{"compound": "ScAu3", "space_group": "Pmmn", "method": "r²SCAN", "% change in a per 1% change in cell volume": 0.31, "percent change in lattice parameter b per 1% change in volume": 0.49, "per cent change in c-axis length for a unit-cell volume change of 1 per cent": 0.21}
{"compound": "TaMo2O6", "space_group": "P4_2nm", "method": "r2SCAN+U", "% change in a per 1% change in cell volume": 0.37, "per cent change in c-axis length for a unit-cell volume change of 1 per cent": 0.25}
{"compound": "Zr2Ag", "space_group": "I4/mmm", "method": "r²SCAN", "% change in a per 1% change in cell volume": 0.36, "per cent change in c-axis length for a unit-cell volume change of 1 per cent": 0.29}
{"compound": "double perovskite Sr2CuTeO6", "method": "r²SCAN", "% change in a per 1% change in cell volume": 0.22, "per cent change in c-axis length for a unit-cell volume change of 1 per cent": 0.55}
{"compound": "La3FeInS7", "space_group": "P6_3", "method": "r²SCAN", "% change in a per 1% change in cell volume": 0.27, "per cent change in c-axis length for a unit-cell volume change of 1 per cent": 0.45}
{"compound": "orthorhombic Ga2Se3", "method": "r2SCAN+rVV10", "% change in a per 1% change in cell volume": 0.25, "percent change in lattice parameter b per 1% change in volume": 0.30, "per cent change in c-axis length for a unit-cell volume change of 1 per cent": 0.45}
{"compound": "TiSb2", "space_group": "I4/mcm", "method": "r²SCAN", "% change in a per 1% change in cell volume": 0.27, "per cent change in c-axis length for a unit-cell volume change of 1 per cent": 0.45}
{"compound": "Pd3S", "space_group": "Cmcm", "method": "r²SCAN", "% change in a per 1% change in cell volume": 0.00, "percent change in lattice parameter b per 1% change in volume": 0.03, "per cent change in c-axis length for a unit-cell volume change of 1 per cent": 0.97}